Simulation summary

Q: What does r2SCAN molecular dynamics give for a lattice N atom given an initial recoil energy in silicon nitride (Si$_{3}$N$_{4}$) (β-Si$_{3}$N$_{4}$ lattice, threefold-axis site, 3 Si nearest neighbours, 182-atom supercell, 0 K, displacement direction [-0.96 1 -0.04 0.97], 15° from the closest bond direction, line passing 0.5 Å from the Si atom 1.7 Å ahead, one trajectory after a 42.8 eV kick)?
A: The t(E$_{pot}$,max) is 53.3 fs, the distance of the primary knock-on atom (PKA) from its initial position when the potential energy is highest is 2.65 Å, the closest approach between any two nitrogen atoms in the cell is 1.19 Å, the minimum N–Si distance reached in the cell is 1.05 Å and the closest approach between any two silicon atoms in the cell is 2.14 Å.